DFT results

Calculations on gaseous SiH3OCH(CH3)2 with PBE0-D3(BJ) yield a longest Si-H distance of 1.49 Å.